First-principles data

BaAl₂Si₃O₄N₄ (space group #36) by HSE06 => calculated least direct gap 4.95 eV, calculated band gap with spin-orbit coupling 4.95 eV
Zn₃GaB₆PO₁₂ (space group #160) by HSE06 => calculated least direct gap 5.74 eV, calculated band gap with spin-orbit coupling 5.74 eV
RbOsO4F (space group C2/m) by HSE06 => calculated least direct gap 4.23 eV, calculated band gap with spin-orbit coupling 4.11 eV, calculated least direct gap with spin-orbit coupling 4.11 eV
Rb2SrCl6 (space group C2/m) by HSE06 => calculated least direct gap 4.22 eV, calculated band gap with spin-orbit coupling 4.17 eV
BaAcNpO₆ (space group #163) by HSE06 => calculated least direct gap 3.10 eV, calculated band gap with spin-orbit coupling 2.75 eV, calculated least direct gap with spin-orbit coupling 2.77 eV
NbOBr3 (space group P-421m) by r²SCAN+rVV10 => calculated least direct gap 2.23 eV
Cu₂GeTeS₂ (space group #44) by HSE06 => calculated least direct gap 1.23 eV, calculated band gap with spin-orbit coupling 1.00 eV, calculated least direct gap with spin-orbit coupling 1.22 eV
Zn₂InO₂(PO₄) (space group #15) by HSE06 => calculated least direct gap 4.16 eV, calculated band gap with spin-orbit coupling 4.07 eV